Compound, Symmetry, Theory, Result
AgSc₂Y, Pnma, DFT-r2SCAN, mean net atomic charge of Y from Bader analysis 1.19 e; mean net atomic charge of Sc from Bader analysis 0.63 e; mean net atomic charge of Ag from Bader analysis -2.44 e
Pd₄RuY₅, P4/mmm, DFT-r2SCAN, average atomic basin volume of yttrium from Bader analysis 15.3 Å3; average atomic basin volume of ruthenium from Bader analysis 26.5 Å3; average atomic basin volume of palladium from Bader analysis 26.8 Å3
SnZrNiS₃, Cmcm, r2SCAN+rVV10, CIELAB lightness 72; CIELAB a* 2; b* value 2; C*_ab 3
PtCoTeO₆, P4₂nm, r2SCAN+U, net magnetic moment μ 0.0 μB per atom
NaPbBrF2, P4mm, DFT-HSE06, theoretical bandgap 4.4 eV
MnSbSe₂I, C2/m, r2SCAN+rVV10, normalized first moment of the occupied Se 4p projected density of states about the VBM -2.96 eV; number of electrons in occupied 5p states per I atom 5.5; normalized first moment of the occupied I 5p projected density of states about the VBM -2.35 eV
SrRuRhP2, I-4m2, DFT-r2SCAN, bulk modulus B_0 100 GPa
Ga₃Au₂Mg₂, C2/m, DFT-r2SCAN, number of electrons in occupied 5d states per Au atom 9.6; occupied Au 5d band centre relative to E_F -5.79 eV; number of electrons in occupied 4s states per Ga atom 1.3; occupied Ga 4s band centre relative to E_F -6.77 eV; number of electrons in occupied 4p states per Ga atom 2.6; occupied Ga 4p band centre relative to E_F -3.88 eV